Calculated properties

PdGeF$_6$ (R$\bar{3}$); HSE06; calculated band-gap energy 4.33 eV
silver magnesium aluminum selenide (AgMg$_2$AlSe$_4$) (I$\bar{4}$2m); r2SCAN+rVV10; r2SCAN Boltzmann-transport lattice thermal conductivity κ$_l$ along the best-conducting direction at 300 K 2.66 W/mK
calcium tin oxide (CaSn$_2$O$_4$) (Imma), (0 1 1)-oriented surface; r2SCAN; ionisation energy 3.67 eV
Mg3PtAl3Ge2 (P-62m); r2SCAN; D$_{calc}$ 5.23 g/cc; energy relative to competing phases 6 meV/atom; crystal binding energy relative to isolated atoms 3.76 eV per atom; DOS(E$_F$) 0.18 per eV per atom
strontium hexaboride (Pm$\bar{3}$m); r2SCAN; mean atomic volume 10.5 Å^3/atom
Cu$_2$TeBr (P4mm); r2SCAN; ΔE$_f$ -0.22 eV per atom
Y$_2$AsS (R$\bar{3}$m), wavelength: 633, thickness: 10; r2SCAN, from the optical spectrum; plasma frequency ω$_p$ of the free electrons 5.00 eV
copper tantalum telluride (CuTa$_2$Te$_4$) (Pm); vdW-DF3-opt2; D$_{calc}$ 9.17 g/cc; energy relative to competing phases 33 meV/atom; DOS(E$_F$) 0.42 per eV per atom